CsKH2I4 (I422)
functional: r2SCAN
D_calc: 3.583 g/cm3
mean nearest-neighbour distance: 2.400 Å
a: 8.252 Å
c-axis length: 9.280 Å
average distance from the K site to its 8 nearest neighbors: 3.860 Å

Al3InSb3As (No. 160)
functional: r2SCAN
D_calc: 4.535 g/cm3
mean nearest-neighbour distance: 2.618 Å
a: 4.347 Å
c-axis length: 42.69 Å
average distance from the Sb site to its 4 nearest neighbors: 2.699 Å

NaCuSe (P63/mmc)
functional: HSE06
D_calc: 4.501 g/cm3
mean nearest-neighbour distance: 2.644 Å
a: 4.139 Å
c-axis length: 8.232 Å
average distance from the Na site to its 12 nearest neighbors: 3.154 Å

Zr2CN (No. 156)
functional: r2SCAN
D_calc: 6.876 g/cm3
mean nearest-neighbour distance: 2.305 Å
a: 3.291 Å
c-axis length: 16.11 Å
average distance from the Zr site to its 6 nearest neighbors: 2.326 Å

Al2Ni3Ti (No. 123)
functional: PBEsol
D_calc: 6.320 g/cm3
mean nearest-neighbour distance: 2.488 Å
a: 2.832 Å
c-axis length: 9.103 Å
average distance from the Ni site to its 8 nearest neighbors: 2.514 Å

MgBa2S3 (No. 164)
functional: HSE06
D_calc: 4.025 g/cm3
mean nearest-neighbour distance: 2.959 Å
a: 4.242 Å
c-axis length: 10.46 Å
average distance from the Ba site to its 6 nearest neighbors: 3.127 Å

AgSbSn (Amm2)
functional: PBEsol
D_calc: 8.163 g/cm3
mean nearest-neighbour distance: 3.022 Å
a: 3.053 Å
lattice constant b: 3.967 Å
c-axis length: 11.70 Å
average distance from the Sb site to its 12 nearest neighbors: 3.352 Å

Li4Cl3Br (No. 221), +1.2% biaxial strain in the (001) plane
functional: HSE06
D_calc: 2.469 g/cm3
mean nearest-neighbour distance: 2.583 Å
shortest bond length from Li to its first coordination sphere: 2.583 Å
largest Li–ligand distance in the first coordination shell: 2.639 Å
ε⊥ (normal to the (001) plane): -0.942 %

Ag3Pt (No. 194)
functional: r2SCAN
D_calc: 12.91 g/cm3
mean nearest-neighbour distance: 2.842 Å
a: 5.719 Å
c-axis length: 4.710 Å
average distance from the Pt site to its 12 nearest neighbors: 2.864 Å

MnSrCs2Br6 (No. 225)
functional: HSE06
D_calc: 3.988 g/cm3
mean nearest-neighbour distance: 2.994 Å
a: 11.39 Å
average distance from the Mn site to its 6 nearest neighbors: 2.696 Å

InHg2KSe4 (No. 23)
functional: r2SCAN
D_calc: 5.745 g/cm3
mean nearest-neighbour distance: 2.636 Å
a: 6.962 Å
lattice constant b: 8.226 Å
c-axis length: 8.791 Å
average distance from the K site to its 8 nearest neighbors: 3.595 Å

stannite-type ZnCu2SiSe4
functional: PBEsol
D_calc: 5.371 g/cm3
mean nearest-neighbour distance: 2.349 Å
a: 5.498 Å
c-axis length: 10.97 Å
average distance from the Zn site to its 4 nearest neighbors: 2.466 Å
lab value: ZnCu2SiSe4 (wurtz-stannite, Pmn21): density = 5.242 g/cm³ (300 K, X-ray)

AuLi4NI2 (No. 71)
functional: HSE06
D_calc: 4.817 g/cm3
mean nearest-neighbour distance: 2.221 Å
a: 4.084 Å
lattice constant b: 6.695 Å
c-axis length: 12.42 Å
average distance from the Au site to its 2 nearest neighbors: 2.042 Å

CuSr2 (No. 225)
functional: PBEsol
D_calc: 3.773 g/cm3
mean nearest-neighbour distance: 3.244 Å
a: 7.491 Å
average distance from the Cu site to its 8 nearest neighbors: 3.244 Å

LaCoSi (I41md)
functional: r2SCAN
D_calc: 6.217 g/cm3
mean nearest-neighbour distance: 2.537 Å
a: 4.242 Å
c-axis length: 13.41 Å
average distance from the Co site to its 3 nearest neighbors: 2.346 Å

Tl2LaCsI6 (No. 146)
functional: HSE06
D_calc: 4.454 g/cm3
mean nearest-neighbour distance: 3.311 Å
a: 8.886 Å
c-axis length: 23.59 Å
average distance from the Cs site to its 6 nearest neighbors: 3.889 Å

NbCuCo4 (F-43m)
functional: r2SCAN
D_calc: 8.931 g/cm3
mean nearest-neighbour distance: 2.479 Å
a: 6.632 Å
average distance from the Cu site to its 16 nearest neighbors: 2.780 Å

Bi2Y2GdLa (No. 12)
functional: PBEsol
D_calc: 8.500 g/cm3
mean nearest-neighbour distance: 3.140 Å
mean bond length at the La site for 8-fold coordination: 3.261 Å
mean bond length at the Gd site for 8-fold coordination: 3.245 Å

PbRbI3 (No. 140)
functional: HSE06
D_calc: 4.625 g/cm3
mean nearest-neighbour distance: 3.334 Å
a: 8.695 Å
c-axis length: 12.79 Å
average distance from the Rb site to its 8 nearest neighbors: 4.100 Å

TaBiSr2O6 (No. 12)
functional: r2SCAN
D_calc: 7.428 g/cm3
mean nearest-neighbour distance: 2.128 Å
a: 10.14 Å
lattice constant b: 5.917 Å
c-axis length: 5.974 Å
conventional unit cell angle β: 124.4 °

Sn3Te2I2 (No. 12)
functional: HSE06
D_calc: 5.259 g/cm3
mean nearest-neighbour distance: 3.042 Å
a: 14.92 Å
lattice constant b: 4.532 Å
c-axis length: 8.208 Å
conventional unit cell angle β: 100.2 °

NiAs-type PtSn (P63/mmc)
functional: r2SCAN
D_calc: 12.84 g/cm3
mean nearest-neighbour distance: 2.746 Å
a: 4.137 Å
c-axis length: 5.476 Å
average distance from the Pt site to its 6 nearest neighbors: 2.748 Å
lab value: density = 13.18 g/cm³ (niggliite, nickeline group), a = 4.104, c = 5.436 Å (NiAs type, 298 K)

Ga4Mg (No. 87)
functional: r2SCAN
D_calc: 5.608 g/cm3
mean nearest-neighbour distance: 2.905 Å
a: 6.683 Å
c-axis length: 4.021 Å
average distance from the Ga site to its 12 nearest neighbors: 2.940 Å

Au3Rb2KCs3Br3 (No. 8)
functional: r2SCAN
D_calc: 4.507 g/cm3
mean nearest-neighbour distance: 3.452 Å
a: 8.612 Å
lattice constant b: 14.91 Å
c-axis length: 8.743 Å
conventional unit cell angle β: 109.2 °